First-principles data

| Crystal | Space group | Case | Theory | Remark | Surface energy γ [J m⁻²] |
|---|---|---|---|---|---|
| Ga4CoIrSc2 | #38 | (010) slab, thickness t = 6.1 Å | HISS | doubtful: it includes the strain energy of another functional's geometry | 1.82 |
| PtTi | #123 | (110) slab, thickness t = 9.8 Å | DFT-PBEsol | - | 2.46 |
| Mo8WTa2 | #12 | (001) slab, thickness t = 13.6 Å | MACE-MPA-0 (machine-learned potential) | - | 3.37 |
| Ac2S2Te | #164 | (11-20) slab, thickness t = 4.8 Å | r²SCAN+D4 | - | 0.69 |
| TiRh8 | I4/mmm | (110) surface, 5.7 Å film | r²SCAN+SOC | doubtful: it includes the strain energy of another functional's geometry | 2.40 |
| ordered Cd0.5Hg0.5S | #166 | (10-10) slab, thickness t = 4.7 Å | DFT-PBEsol | - | 0.52 |
| Cr8V | #139 | (110) slab, thickness t = 12.0 Å | DFT-PBEsol | - | 3.59 |
| Au3SrSi2 | #12 | (100) slab, thickness t = 14.6 Å | DFT-PBEsol | - | 0.94 |
| AlMoNbTi | #99 | (110) slab, thickness t = 9.2 Å | DFT-r2SCAN | - | 2.29 |
| InLiK2As2 | #64 | (110) slab, thickness t = 4.9 Å | DFT-PBEsol | - | 0.51 |
| ZnHgMgTe3 | #8 | (010) slab, thickness t = 6.7 Å | DFT-HSE06 | - | 0.26 |
| GaRhSr | #129 | (101) slab, thickness t = 3.7 Å | DFT-r2SCAN | - | 0.96 |
| ZnCr4V5 | #123 | (101) slab, thickness t = 8.6 Å | DFT (LDA) | doubtful: it includes the strain energy of another functional's geometry | 3.35 |
| Nb2FePd | P4/mmm | (110) surface, 4.0 Å film | DFT-HSE06 | doubtful: it includes the strain energy of another functional's geometry | 2.26 |
| RuNb2Ta2 | #139 | (001) slab, thickness t = 16.3 Å | HISS | doubtful: it includes the strain energy of another functional's geometry | 3.59 |
| GaFe5Ti4 | #123 | (101) slab, thickness t = 11.4 Å | DFT-r2SCAN | doubtful | 2.40 |
| TaRb3Se2Po2 | #42 | (110) slab, thickness t = 21.2 Å | HSE12 | doubtful: it includes the strain energy of another functional's geometry | 0.15 |
| Ga4CuY5 | #123 | (101) slab, thickness t = 3.4 Å | DFT-HSE06 | doubtful: it includes the strain energy of another functional's geometry | 1.33 |
| RhTa4 | #87 | (110) slab, thickness t = 15.1 Å | DFT-PBEsol | - | 3.59 |
| Fr2PoCl4Br2 | I4/mmm | (101) surface, 12.4 Å film | MS1 | doubtful: it includes the strain energy of another functional's geometry | 0.05 |
| InAgRbCl6 | #5 | (100) slab, thickness t = 13.8 Å | DFT (LDA) | doubtful: it includes the strain energy of another functional's geometry | 0.24 |
| HfAgZn | I4mm | (100) surface, 7.6 Å film | PET-OMAD-S (machine-learned potential) | - | 1.79 |
| GaPd | #198 | (001) slab, thickness t = 12.2 Å | DFT-r2SCAN | - | 1.17 |
| W3Nb | #225 | (110) slab, thickness t = 4.5 Å | DFT-r2SCAN | - | 3.15 |